DFT results

The (001) surface of Ca2Ru2Al (space group Immm) was studied in r²SCAN, where its work function equals 1.85 eV.
The (010) surface of CaGa (space group Cmcm, #63) was studied in r2SCAN+rVV10, where its work function equals 2.80 eV.
Within r2SCAN+rVV10, the (100) surface of KPdTe (space group P4/nmm, #129) is found to have a work function of 3.14 eV.
The (103) surface of HfV2 (space group I41/amd) was studied in r²SCAN, where its work function equals 3.69 eV.
Within r2SCAN+rVV10, the (100) surface of B1 tantalum(IV) carbide is found to have a work function of 3.68 eV. In experiments on TaC (Fm-3m), the work function is 3.8 eV.
The (041) surface of Y2Ni2Pb (space group Cmmm, #65) (nonmagnetic calculation) was studied in r2SCAN+rVV10, where its work function equals 3.62 eV.
The (100) surface of BaCaRh4 (space group F-43m, #216) was studied in PBE, where its work function equals 2.97 eV.
Within r²SCAN, the (20-21) surface of PtGa (space group P6_3/mmc, #194) is found to have a work function of 4.50 eV.